Simulation summary

HSE06 predicts that Cd2SSe (P-4m2) (P-4m2 order with 67% unlike pairs) (remark: doubtful: it includes the strain energy of another functional's geometry) has an E − E(I212121 ordering) of 2.013 meV/atom.
HSE03 predicts that GeSSe (P1) (remark: doubtful: it includes the strain energy of another functional's geometry) has an E − E(I212121 ordering) of 0.097 meV/atom.
LDA predicts that InGaPAs (C2) (C2 order) has an E − E(I212121 ordering) of 1.403 meV/atom.
optB86b-vdW predicts that GaCuSTe (Amm2) (remark: doubtful: it includes the strain energy of another functional's geometry) has an E − E(I212121 ordering) of 56.69 meV/atom.